Computed values

At the r2SCAN+rVV10 level, Sc(0001) on Ti2N(101) (anti-rutile structure) shows an ideal work of separation of 3.22 J/m², a work of adhesion W<sub>ad</sub> (at most 2γ_metal) of 3.00 J/m², a Young's contact angle of 0 degrees and an interfacial separation of 1.69 Å.
According to HSE06 + SOC, the Ge/In<sub>0.0625</sub>Al<sub>0.25</sub>Ga<sub>0.6875</sub>As<sub>0.75</sub>P<sub>0.25</sub> heterojunction (substrate: Ge(110)) (remark: this method failed a lab check: barrier for electrons) has a CBO (second layer relative to the first layer) of 0.194 eV.
According to r2SCAN+rVV10 with HSE06 band edges, P2/c InNbO<sub>4</sub>(010) grown on Ibam Ba<sub>2</sub>ZnSb<sub>2</sub>(010) has a VBO (film relative to the substrate) of -3.46 eV and a CBO (film relative to the substrate) of 0.791 eV.
At the r2SCAN with HSE06 band edges level, Mg<sub>3</sub>Ta on amorphous HfO<sub>2</sub> (remark: a learned potential made the glass; doubtful) shows a barrier height Φ<sub>Bp</sub> of 4.61 eV.
When NbSi2 (P6222) is measured, the formation enthalpy is -138.1 kJ/mol (hexagonal, 298 K). At the r²SCAN level, C40 NbSi<sub>2</sub> shows an enthalpy of formation of -0.54 eV/atom.
According to r2SCAN+rVV10 with HSE06 band edges, P-3m1 CaMg<sub>2</sub>As<sub>2</sub>(0001) grown on R-3m Bi<sub>2</sub>Se<sub>3</sub>(0001) has a VBO (film relative to the substrate) of 1.43 eV and a CBO (film relative to the substrate) of 3.05 eV.
At the r2SCAN+rVV10 with HSE06 band edges level, R-3m Sb(01-15) on I41/amd SrCu2O2(101) (remark: this method failed a lab check: a barrier's change between two metals on one substrate) shows a barrier height Φ<sub>Bn</sub> of 1.90 eV and a barrier height Φ<sub>Bp</sub> of 1.19 eV.
At the r²SCAN level, Y2MnC4 in Ibam shows a maximum local magnetic moment of 2.49 μ_B, a μ<sub>0M</sub> of 0.00 T, an absolute DOS spin polarization at E<sub>F</sub> of 0.00 % and a ferromagnetic stabilization energy relative to the lowest competing magnetic order of -104 meV per magnetic atom.